DFT results

We ran r²SCAN+rVV10 on HfS2(0001) covered by cubic TaN(100) (remark: this method failed a lab check: work of separation) and found that its ideal work of separation is 1.28 J/m^2. When TiCoSb(110) covered by V2C(110) is calculated with r²SCAN+rVV10 (remark: this method failed a lab check: work of separation), the ideal work of separation is 3.92 J/m^2. When MgBr2(0001) covered by Mo2N(101) is calculated with r²SCAN+rVV10 (remark: this method failed a lab check: work of separation), the ideal work of separation is 0.39 J/m^2. We ran r²SCAN+rVV10 on Pm-3m FeCo(110) on Amm2 BaTiO3(010) (remark: this method failed a lab check: work of separation) and found that its ideal work of separation is 1.56 J/m^2.